{"formula": "GaCd2CuS4", "sg": "I-4", "xc": "r²SCAN", "volumetric mass density [g/cm3]": 4.65, "formation energy ΔEcp relative to the most competing phases [meV per atom]": 13, "energy of cohesion [eV per atom]": 3.33}
{"formula": "ordered In0.25Al0.75P", "sg": "P-43m", "xc": "HSE06", "net magnetic moment μ [Bohr magnetons per atom]": 0.00}